## clean Si(001)-2x1 with its in-plane lattice constant changed by +3.0%, reaction SiH4(g) → SiH3* + H* (dissociative adsorption) at the two atoms of one dimer (bare Si and bare Si), 2.51 nm² cell
r2SCAN+rVV10 results
Si-Si distance at the transition state (a bond that the reaction forms): 2.85 Å
H-Si distance at the transition state (a bond that the reaction forms): 1.61 Å
Si-H distance at the transition state (a bond that the reaction breaks): 1.69 Å
lower bound on the transition state's imaginary frequency: 155 cm-1